First-principles data

## rhombohedral Pt3PdS8 (R-3m, #166)
rev-vdW-DF2 results
electron band mass: 0.35 mₑ

## monoclinic Cd3ZnHgSeTe4 (Pm, #6)
AK13 results
electron band mass: 0.14 mₑ

## Tl2HfBr2I4 (C2/m)
DFT (PBEsol) results
electron band mass: 0.94 mₑ

## monoclinic ordered In0.5Ga0.5S (P21/m, #11)
DFT (r2SCAN) results
electron band mass: 0.40 mₑ

## O3-NiO2, atomically thin sheet, thickness of 2 layers
DFT-LDA results
electron band mass: 0.89 mₑ

## tetragonal LaYO2Te (I4mm, #107)
TASK results
electron band mass: 8.75 mₑ

## tetragonal Th2NSbO (I-4m2, #119)
DFT (PBEsol) results
remark: doubtful
electron band mass: 0.20 mₑ

## tetragonal Cs2MgI4 (I4/mmm, #139)
DFT-LDA results
electron band mass: 0.40 mₑ

## tetragonal Zn2GaPN4 (I-4, #82)
DFT (PBEsol) results
electron band mass: 0.29 mₑ

## SnGe2SiSe7S (P1)
DFT (r2SCAN) results
electron band mass: 0.90 mₑ

## monoclinic Sc4GeO8 (C2/m, #12)
r2SCAN+D3(BJ)-ATM results
remark: doubtful
electron band mass: 0.98 mₑ

## Mg5SSe4 (Immm)
DFT (r2SCAN) results
remark: doubtful
electron band mass: 0.31 mₑ

## rhombohedral CaHgBr2 (R-3m, #166)
DFT-LDA results
remark: doubtful: it relaxed to a cell whose proportions differ from the given one's by over 8%
electron band mass: 0.51 mₑ

## hexagonal Sr3Ca3As4P2 (P-62m, #189)
BEEF-vdW results
remark: doubtful: the gap is so narrow that the bands may be inverted
electron band mass: 0.22 mₑ

## triclinic CoSb2O3Br2 (P-1, #2), atomically thin sheet, 1 ML
DFT (r2SCAN) results
remark: not the ground state; doubtful
electron band mass: 3.83 mₑ

## monoclinic BAl4PSb2As2 (Pm, #6)
MVS results
electron band mass: 0.12 mₑ

## Ba2ZrMnO6 (Fm-3m)
DFT (PBEsol) results
remark: not the ground state; doubtful
electron band mass: 0.82 mₑ

## orthorhombic Ca3TaN3 (Cmcm, #63)
DFT (r2SCAN) results
electron band mass: 0.41 mₑ

## orthorhombic CaY2Se4 (Imma, #74)
DFT (PBEsol) results
electron band mass: 0.37 mₑ

## monoclinic InAlTe3 (Cc, #9)
PBEsol+D3(BJ) results
electron band mass: 0.24 mₑ

## trigonal Al4PAsSb2 (P3m1, #156)
HISS results
electron band mass: 0.23 mₑ

## monoclinic Ca2Y3LuO8 (Cm, #8)
DFT (PBEsol) results
electron band mass: 0.80 mₑ

## KAlS2 (C2/c)
PBEsol+D3(BJ) results
electron band mass: 0.33 mₑ

## rhombohedral V3PO7 (R3m, #160)
DFT (r2SCAN) results
remark: doubtful
electron band mass: 2.69 mₑ

## monoclinic HfTeSe4 (C2/m, #12)
rVV10 results
electron band mass: 0.11 mₑ

## rhombohedral RbNa2AsCl6 (R-3, #148)
LAK results
remark: doubtful
electron band mass: 1.36 mₑ

## NaLiTa2S4 (P-3m1)
DFT (PBEsol) results
electron band mass: 0.50 mₑ

## LiBa2CuP2 (P-6m2)
HLE16 results
electron band mass: 0.54 mₑ

## Co8P8Te5Se3 (P1)
DFT (PBEsol) results
remark: doubtful: the gap is so narrow that the bands may be inverted
electron band mass: 1.47 mₑ

## rhombohedral Ta2WMoO11 (R3m, #160), atomically thin sheet, 1 ML
rVV10 results
electron band mass: 0.65 mₑ

## Ba2PdSe (R-3m)
mBEEF results
electron band mass: 0.36 mₑ

## monoclinic ordered MoSe0.5Te1.5 (P2/m, #10), atomically thin sheet, 1 ML
rVV10 results
electron band mass: 0.66 mₑ